Simulation summary

* stepwise complex formation [RuF5(H2O)]⁻ + F⁻ ⇌ [RuF6]²⁻ + H2O in water: ωB97M-V/SMD//B3LYP-D4 with no outer waters (remark: this method missed its lab check; the method's mean absolute error on like measurements is 8.1 log units) base-10 logarithm of the binding constant K at 25 °C 13.7, standard reaction Gibbs energy at 25 °C -78.2 kJ mol⁻¹